DFT results

We ran r2SCAN+U+rVV10 on VTlHBr2 (space group Cmcm) and found that its magnetic moment is 0.00 μ_B/atom.